First-principles data

crystal  symmetry  case  functional  remark  result
a 6-atom Au cluster on monolayer WSe2  -  lowest form found, unreacted with the surface  rev-vdW-DF2  the same calculation in r2SCAN+rVV10 missed its lab check; the program warned about an electronic state  reaction energy for cluster(N) → cluster(N−1) + isolated adatom, all adsorbed 2.25 eV
wurtzite zinc monoxide  P6$_{3}$mc  nearest-neighbor Vac$_{\mathrm{O}}$–H$_{\mathrm{i}}$ pair, charge +1, C3v symmetry, local vibrational mode: the highest of 2, 2-fold degenerate  r2SCAN  the H fills the vacancy  change in harmonic wavenumber upon deuteration at the defect's H site -239.9 cm^-1; ν(H)/ν(D) (harmonic, H → D at the defect) 1.370
hexagonal La2O3  P-3m1  vacancy of O next to a vacancy of O, charge -2, spin 1, on the O site with 6 La at a mean 2.73 Å and the O site with 4 La at a mean 2.39 Å, about Cs symmetry, nucleus: O with 4 La at 2.32 to 2.43 Å, 4.58 Å from the atom with the most spin, mean of 2 alike  r2SCAN on HSE06 geometries  -  ¹⁷O C$_{Q}$ 0.90 MHz; ∫(ρ↑ − ρ↓) dV over the atom's Voronoi cell 0.032 electrons
gaseous RhF(CO)3  -  name: tricarbonylfluororhodium  ωB97X-D3(BJ)  -  internuclear separation R(Rh–F) 1.953 Å; shortest centre–ligand Rh–C bond distance 1.851 Å; longest Rh(center)–C(ligand) distance 1.958 Å; θ$_{min}$(C–Rh–C) 92 degrees; largest ∠C–Rh–C 175 degrees; C-Rh-F bond angle (min.) 88 degrees
bond-breaking step that turns adsorbed AlCl2F into adsorbed AlCl2 plus fluorine adatom on Al/Ni-terminated NiAl(110)  -  -  rev-vdW-DF2  -  d(Al–F) at the transition state for the bond being cleaved 3.00 Å; ν‡ (magnitude of the imaginary frequency, fixed slab) 57 cm^-1; net Bader charge of the adsorbate at the transition state -0.56 e; ZPE correction to the forward barrier -0.02 eV
substrate-free film with 6 layers of cations cut parallel to (001) from a theta-phase Al$_{2}$O$_{3}$ crystal (C2/m)  -  indexed on a 11.8 × 2.9 × 5.6 Å cell, 2×1 cell, with 2 × (O replaced by 2 F) on each face per 34 Å² cell  one-shot HSE06 on r2SCAN+rVV10 orbitals and geometries  this method missed its lab check; the k-mesh can miss a band edge  average bulk-referenced IP of the two surfaces 10.99 eV
a-MoO$_{3}$ surface (4.1 OH nm⁻²) representing the native oxide of molybdenum  -  butanal adsorbed, 1.46 nm² surface unit cell, gas-phase pressure of 10 Pa  transition-state theory on ωB97M-V//r2SCAN+rVV10  not checked against measurements; one patch of a glass that a learned potential made  common logarithm of the fraction of sites occupied by the intact molecule at equilibrium at 250 °C, disregarding reactions -4.8
decomposition of surface-bound Rh(CH$_{2}$CHCHCH$_{2}$) to surface-bound Rh(CH$_{2}$CHCHCH) and hydrogen adatom on Rh(111)  -  -  harmonic transition-state theory on RPBE//rev-vdW-DF2  -  log10(k$_{f}$/s⁻¹) at 200 °C 7.4; log10(k$_{f}$/s⁻¹) at 300 °C 8.3; log10(k$_{f}$/s⁻¹) at 400 °C 8.9; common logarithm of the rate constant of the back reaction in s⁻¹ per site, at 300 °C and unit coverages 8.8
bare InP(110)  -  O atom (bonded to P and In of the surface; one of 2 alike) of reacted O3 (split into 3 × O (on In and P)), coverage 0.68 per nm²  r2SCAN on r2SCAN+rVV10 geometries  other products may be lower  Bader atomic charge q(O) in the electronic ground state -1.45 e; Bader charge on O in the core-hole state, including the charge of the hole -0.86 e; Bader electrons gained by the adsorbate upon core-hole creation (overestimates the charge transfer) 0.38; initial-state O 1s CLS range over like atoms (max − min) 0.29 eV
ordered Hf$_{0.5}$Zr$_{0.5}$O$_{2}$  P2$_{1}$  Y$_{\mathrm{Hf}}$ defect, alloy with an ordered atomic arrangement  r2SCAN with HSE06 band edges + a polaron self-interaction correction  a charge may not be stable; less sure for a partly filled d or f shell; the host's gap may be too narrow; the carriers probably lie mostly on the host's atoms; this method missed its lab check  ε(0/1−) − E$_{v}$ 0.82 eV; E$_{c}$ − ε(0/1−) 4.88 eV
RuAl  Pm-3m  Hf on Al's site at the top of the slip by [001] on (110)  RPBE on r2SCAN geometries  not checked against measurements; the reference site may not be converged; the straight path's top, though a path that relaxes sideways is lower  segregation energy at the site closest to the fault plane (negative = bound) 0.278 eV; minimum segregation energy among sites near the fault, negative if attractive -0.003 eV
Ca-Zr co-doped h-BN-like GaN (8.33% Ca, 8.33% Zr of cation sites), constrained to be planar  -  no applied stress, one SQS realization with cell contents Ga$_{40}$Ca$_{4}$Zr$_{4}$N$_{48}$  LDA  not checked against measurements  ΔE relative to wurtzite 324.8 meV per formula unit
amorphous phase of InGaZnO$_{4}$ (3 K/ps quench)  -  O atom (bonded to 2 In and 2 Ga; 3.70 Å from the defect) at an O vacancy (charge 0; the missing O was bonded to 3 Ga; nearest metals Ga at 1.7 Å, Ga at 1.9 Å, Ga at 2.4 Å, Ga at 2.8 Å and Zn at 3.3 Å)  HSE06 on r2SCAN geometries  such values missed their lab check; a learned potential made the glass  ¹⁷O C_Q 3.32 MHz
perovskite CaTiO3  -  (001) film at +1% biaxial strain, space group P1  r2SCAN+rVV10  not checked against measurements  strain energy with respect to the stress-free structure 13.5 meV per formula unit; average biaxial stress (+ tensile, − compressive) 3.3 GPa
cadmium(II) selenide  P6$_{3}$mc  prismatic stacking fault on (11-20), displacement vector 1/2[1$\bar{1}$01], one fault every 31 Å  r2SCAN  not checked against measurements; a shift away from the gap comes only from the repetition  calculated band-gap shrinkage 0.029 eV; ΔE$_{VBM}$ (E$_{VBM}$ minus that of the perfect crystal) 0.056 eV; CBM shift relative to the perfect crystal 0.027 eV
gas-phase reaction YCp3 → YCp2 + Cp  -  -  ωB97M(2)//PBE0-D3(BJ)  not checked against measurements  bond dissociation enthalpy, ΔH_298 405.1 kJ/mol
reaction CHF$_{2}$Cl(g) + e⁻ → CF$_{2}$Cl⁺(g) + H(g) + 2e⁻  -  -  CCSD(T)//ωB97X-D3(BJ)  -  0 K thermochemical limit for the reaction 12.83 eV
protolytic elimination of HI from MoO$_{2}$I$_{2}$ + N$_{2}$H$_{4}$ to form MoO$_{2}$(NH$_{2}$NH)I in the gas phase  -  -  r2SCAN-D4//ωB97X-D3(BJ)  the same calculation in ωB97M-V missed its lab check on activation energies  H(TS) − ΣH(isolated starting reactants) at 298 K for step 2 of 2 on the singlet path -14.3 kJ/mol
a-InGaZnO (In:Ga:Zn = 1:3:6)  -  O atom (bonded to 2 Ga and 2 Zn; 2.53 Å from the defect) at interstitial H (charge +1; as a hydroxyl; nearest metals Zn at 2.4 Å, Ga at 2.4 Å, Ga at 2.5 Å, Ga at 2.5 Å and Zn at 2.6 Å)  HSE06 on r2SCAN geometries  such values missed their lab check; a learned potential made the glass; includes a lasting rearrangement of the glass  ¹⁷O C_Q 2.86 MHz
the (211) surface of antipolar orthorhombic (Pbca) ZrO2  -  long axis a, with water at a chemical potential of -1.0 eV from a free molecule's energy at 0 K, lowest termination found  r2SCAN+rVV10  this method missed its lab check  surface energy 1.13 J/m²
scandium trialuminide  Pm$\bar{3}$m  dissolved Cr, rich conditions defined by equilibrium with the elemental solids or by vacancy formation energies falling to zero, other intermetallic or compound phases disregarded  r2SCAN  this method missed its lab check  Al-rich equilibrium activation enthalpy of diffusion via V_Al, with its most stable site as the zero of energy 3.41 eV; equilibrium E$_{a}$ for Al-vacancy-assisted diffusion from the ground-state site, Sc-rich 2.09 eV
the gas-phase reaction LaEt3 + NH3 → LaEt2(NH2) + C2H6  -  -  ωB97M(2)//PBE0-D3(BJ)  not checked against measurements; the reactants first form a complex; the barrier from the reactants' complex may be much higher  one-step barrier height in enthalpy at 298 K with respect to the free reactants -25.8 kJ/mol
am-Ga$_{2}$O$_{3}$  -  Ga atom (bonded to 4 O at 1.80 to 1.88 Å), quenched sample no. 3, free of defects  HSE06 on r2SCAN geometries  such values missed their lab check; a learned potential made the glass  ⁷¹Ga C_Q -19.7 MHz
appearance of H⁺ from gaseous RuH$_{2}$(PF$_{3}$)$_{2}$ under electron impact (co-products: RuH(PF$_{3}$)$_{2}$ + 2 e⁻)  -  -  B2GP-PLYP-D3(BJ)//ωB97X-D3(BJ)  not checked against measurements  0 K thermochemical limit for the reaction 16.46 eV